Q: What does HSE06 give for monoclinic Pb<sub>3</sub>Sn<sub>2</sub>Ge<sub>3</sub>Te<sub>2</sub>Se<sub>6</sub> (Cm) (remark: doubtful: it includes the strain energy of another functional's geometry)?
A: The energy of mixing from SnGe3TeSe3 and SnPb3TeSe3 in the Pm structure is -24.98 meV/atom.